First-principles data

[PBEsol] WTiNaO₄, freestanding sheet (remark: doubtful): work function = 6.6 eV